Computed values

* Si_2Ge≡Ge• dangling bond with added Cl, near the SiO2/relaxed Si0.75Ge0.25(001) interface, 0.9 Å into the Si0.75Ge0.25 from interface 1: DFT (r2SCAN) (remark: one site in one model; shallow levels aren't counted; a lower structure may be missing) thermodynamically stable charge state for all Fermi levels in the Si0.75Ge0.25 gap 0.00 e